compound & system & method & remark & vacuum-referenced O 1s core-level binding energy calibrated against one experimental peak [eV] & O 1s core-level shift with respect to the substrate line [eV] \\
\hline
dried non-crystalline SiO2 with strained, surface-exposed Si and free OH at an areal density of 1.4 nm⁻² & surface O atom (bonded to 2 Si; 1.6 Å below the surface's top heavy atom; one of 17 alike) & PBEsol ΔSCF on r²SCAN+rVV10 geometries & its lab check passed, but had no case like this; one small patch, and a learned potential made the glass; the surface is metastable, as it has a lower form & 537.92 & -0.25 \\